Simulation summary

SnTi2BaO6 [Fm-3m, No. 225]; GGA-PBE; hole effective mass m_h* harmonically averaged over directions: 0.842 mₑ
BiLiO3 [R-3c, No. 167], fixed LiNbO3 cell; r²SCAN (remark: doubtful: two programs disagree under PBEsol); hole effective mass m_h* harmonically averaged over directions: 2.137 mₑ
Sc5BN6 [P3m1, No. 156]; GGA-PBEsol (remark: doubtful); hole effective mass m_h* harmonically averaged over directions: 2.770 mₑ
tetragonal ZrO2; GGA-PBEsol (remark: doubtful); hole effective mass m_h* harmonically averaged over directions: 1.566 mₑ